Computed values

According to r2SCAN, AgCu3V6 (No. 38) (+1% biaxial strain in the (100) plane) has a DOS within ~0.2 eV of EF of 0.775 states/eV per atom, an E_strained − E_unstrained of 2.331 meV per atom and a mean in-plane normal stress in the tension-positive convention of 2.838 GPa.
According to TM, AuCu3-type Al3U (+1.5% uniaxial strain along [001]) (remark: not the ground state) has a DOS within ~0.2 eV of EF of 0.986 states/eV per atom, a spin polarization near the Fermi level of 53.37 %, a largest on-site spin moment of 2.076 μB, an E_strained − E_unstrained of 1.500 meV per atom and a stress along the uniaxial loading direction (positive for tension) of 1.859 GPa.
According to r2SCAN, galena (PbS) has a lattice parameter along the a axis of 5.974 Å, a crystal density of 7.455 g cm⁻³ and an avg. NN distance rNN of 2.987 Å. As measured, it has a = 5.934 Å (galena) and a density of 7500 kg/m³ (cubic, 299 K).
According to PBEsol, Ni3PdCo (No. 44) (+2.4% uniaxial strain along [001]) has a magnetic moment of 0.80 μB per atom.
According to r2SCAN+rVV10, MgSn2I6 (C2/m) has a CBM effective mass of 0.44 m_0.
At the rSCAN level, Ir7Ta (No. 225) shows a theoretical energy band gap of 0.00 eV.
According to r2SCAN0, scheelite-type VYO4 (No. 88) (at 3 GPa) has a theoretical lowest direct band-gap energy E_dir of 5.560 eV. Experimentally, VYO4 (I41/amd) at ambient pressure has an optical gap of 4.0 eV (absorption edge, approximate).
At the GAM level, Zn2Hg2SSe3 (P3m1) (+2.4% biaxial strain in the (0001) plane) shows a volume of 28.5 Å3/atom.